[DFT-PBEsol] Rb2H2S (#15) (remark: doubtful): orientationally averaged effective hole mass (harmonic average) = 2.884 m_0
[DFT-PBEsol] Mg2Nb2O7 (C2/m): orientationally averaged effective hole mass (harmonic average) = 1.527 m_0, arithmetic mean of the Voigt and Reuss shear moduli = 33.43 GPa, isotropic Young's modulus in the Voigt–Reuss–Hill (VRH) scheme = 91.00 GPa, ν_H = 0.361, v_L (polycrystal) = 6.284 km/s
[r²SCAN+D3(BJ)] Al3As3Si3Se2S (P31m): orientationally averaged effective hole mass (harmonic average) = 0.412 m_0, frequency of the highest optical mode at Γ in the computed cell = 506.3 cm^-1, formation energy referenced to the P3m1 phases of AlAsSiS and AlAsSiSe = -1.816 meV per atom
[SG4] CsInTe2 (I-4m2): orientationally averaged effective hole mass (harmonic average) = 0.735 m_0, arithmetic mean of the Voigt and Reuss shear moduli = 12.14 GPa, isotropic Young's modulus in the Voigt–Reuss–Hill (VRH) scheme = 30.73 GPa, C11 = 47.72 GPa, C12 = 7.19 GPa
[DFT-PBEsol] CsAcSeTe (#160): orientationally averaged effective hole mass (harmonic average) = 0.515 m_0
[DFT-HSE06] Cd5S3SeTe (Imm2) (remark: doubtful): orientationally averaged effective hole mass (harmonic average) = 0.588 m_0
[DFT-PBEsol] CsRb3Na4Se2Te2 (#107): orientationally averaged effective hole mass (harmonic average) = 0.989 m_0, arithmetic mean of the Voigt and Reuss shear moduli = 9.72 GPa, isotropic Young's modulus in the Voigt–Reuss–Hill (VRH) scheme = 24.83 GPa, frequency of the highest optical mode at Γ in the computed cell = 202.8 cm^-1, formation energy referenced to the P4mm phases of Rb2Na2SeTe and Cs2Na2SeTe = 0.543 meV per atom, ν_H = 0.278
[DFT-r2SCAN] HfTa2WO10 (#99) (remark: doubtful): orientationally averaged effective hole mass (harmonic average) = 0.598 m_0
[DFT-r2SCAN] Mg2VO3 (Immm) (remark: doubtful): orientationally averaged effective hole mass (harmonic average) = 3.255 m_0
[DFT-r2SCAN] chalcopyrite MgSnSb2: orientationally averaged effective hole mass (harmonic average) = 0.144 m_0, arithmetic mean of the Voigt and Reuss shear moduli = 18.57 GPa, isotropic Young's modulus in the Voigt–Reuss–Hill (VRH) scheme = 48.38 GPa, C11 = 57.13 GPa, C12 = 32.48 GPa
[DFT-r2SCAN] K3Ag3Bi2 (R-3m) (remark: doubtful): orientationally averaged effective hole mass (harmonic average) = 0.579 m_0
[DFT-r2SCAN] K3InNb2O8 (P-3m1): orientationally averaged effective hole mass (harmonic average) = 2.463 m_0
[DFT-HSE06] Sn2Si3Ge3 (#8): orientationally averaged effective hole mass (harmonic average) = 0.116 m_0, frequency of the highest optical mode at Γ in the computed cell = 389.0 cm^-1, formation energy referenced to the Imm2 phases of SnSi3 and SnGe3 = 11.68 meV per atom
[PBEsol+U] HfZrRh2As2 (#115): orientationally averaged effective hole mass (harmonic average) = 0.325 m_0, arithmetic mean of the Voigt and Reuss shear moduli = 62.63 GPa, isotropic Young's modulus in the Voigt–Reuss–Hill (VRH) scheme = 167.0 GPa, C11 = 258.4 GPa, C12 = 107.9 GPa
[optB88-vdW] K2TiBr4Cl2 (I4/mmm) (remark: doubtful): orientationally averaged effective hole mass (harmonic average) = 1.017 m_0
[DFT-r2SCAN] LaZrPO6 (#149): orientationally averaged effective hole mass (harmonic average) = 1.179 m_0
[DFT-PBEsol] TlGa3Al2P6 (P3m1): orientationally averaged effective hole mass (harmonic average) = 0.287 m_0, arithmetic mean of the Voigt and Reuss shear moduli = 43.57 GPa, isotropic Young's modulus in the Voigt–Reuss–Hill (VRH) scheme = 110.4 GPa, C11 = 141.3 GPa, C12 = 52.38 GPa
[DFT-r2SCAN] Al7InO12 (#6): orientationally averaged effective hole mass (harmonic average) = 3.373 m_0
[PBEsol+D3] Al2S2Se (#44): orientationally averaged effective hole mass (harmonic average) = 0.796 m_0
[mTASK] Ca3BeN2O (#123): orientationally averaged effective hole mass (harmonic average) = 0.800 m_0
[DFT-r2SCAN] CuIrSiS4 (#74) (remark: doubtful): orientationally averaged effective hole mass (harmonic average) = 0.596 m_0
[TASK] Cs3KH4O4 (#1) (remark: doubtful): orientationally averaged effective hole mass (harmonic average) = 2.518 m_0
[optB88-vdW] CaCu2SiSe4 (#121): orientationally averaged effective hole mass (harmonic average) = 0.710 m_0
[HSE12s] SrPbNb2O8 (#12) (remark: doubtful): orientationally averaged effective hole mass (harmonic average) = 1.742 m_0